DFT results

Mg4Hg4SeSTe6 (Cm) was studied in r2SCAN+rVV10 (remark: doubtful: it includes the strain energy of another functional's geometry), where its E_mix (ref. Mg2Hg2STe3 and Mg2Hg2SeTe3, both P3m1) equals -0.213 meV atom⁻¹.